Simulation summary

DFT-r2SCAN predicts that a H interstitial defect in CrTi3N4 (Pm-3m, No. 221) has a H–host binding energy for a single guest atom of -2.39 eV, a volume change on inserting one H atom of 4.3 Å^3 and a change in total magnetization of the cell upon insertion of one H atom of 0.95 μ_B.
DFT-r2SCAN gives a H interstitial defect in Ni2BeGe (Fm-3m, No. 225) a H–host binding energy for a single guest atom of -1.25 eV, a volume change on inserting one H atom of 4.1 Å^3 and a change in total magnetization of the cell upon insertion of one H atom of 0.00 μ_B.
DFT-r2SCAN gives a H interstitial defect in TaV3C (Pnma, No. 62) a H–host binding energy for a single guest atom of 0.52 eV, a volume change on inserting one H atom of 1.9 Å^3 and a change in total magnetization of the cell upon insertion of one H atom of 0.00 μ_B.
DFT-r2SCAN predicts that a H interstitial defect in ordered Ta0.5Nb0.5C (I41/amd, No. 141) has a H–host binding energy for a single guest atom of -1.89 eV, a volume change on inserting one H atom of 3.6 Å^3 and a change in total magnetization of the cell upon insertion of one H atom of 0.00 μ_B.